Computed values

1. clean Si(111)-2×2 with adatoms, band of the antisymmetric deformation of SiH3 bonded to Si (4 modes per cell) at the reacting site after the step Si2H6(g) → SiH3* + SiH3* (at an adatom and the nearest rest atom (bare Si and bare Si)), 1.5 nm² cell: rev-vdW-DF2 (remark: not checked against measurements; the product may have lower forms) per-cell infrared absorption intensity for light polarized normal to the surface 0.2 km/mol
2. β-Si$_{3}$N$_{4}$(0001) with NH$_{2}$ and NH coverages of 6.0 and 6.0 nm⁻², band of the N-H stretch of hydrogen-bonded NH bonded to two Si (the lower in wavenumber of 2 such; one mode per cell) at the reacting site after the step N-H* + SiMe3Cl → N-SiMe2Cl* + CH4, in-plane cell area of 1.5 nm²: r2SCAN+rVV10 (remark: not checked against measurements; the product may have lower forms) per-cell infrared absorption intensity for light polarized normal to the surface 89 km/mol
3. α-cristobalite SiO$_{2}$(101) surface with 4.9 single silanol groups per nm², band of the antisymmetric C-H stretch of CH2 bonded to two C (mixed with the antisymmetric C-H stretch of CH2 bonded to C and Si; one mode per cell) at the reacting site after the step O-H* + Si(nPr)Cl3 → O-Si(nPr)Cl2* + HCl, in-plane cell area of 1.6 nm²: rev-vdW-DF2 (remark: not checked against measurements; the product may have lower forms) per-cell infrared absorption intensity for light polarized normal to the surface 0.9 km/mol
4. amorphous Al$_{2}$O$_{3}$ slab bearing 7.2 OH per square nanometer of surface, band of the bend of OH bonded to two Al (the 6th highest in wavenumber of 6 such; one mode per cell), in-plane cell area of 1.1 nm²: rev-vdW-DF2 (remark: not checked against measurements; one small patch, and a learned potential made the glass) per-cell infrared absorption intensity for light polarized normal to the surface 44 km/mol